BaWAs3 (space group #12); PBEsol; density of states within about 0.2 eV of the Fermi level: 0.421 states/eV per atom
Cs2RbTl3I6 (space group #12), ε_biax = -2.4% in the (001) plane; optB88-vdW; calculated band gap: 3.10 eV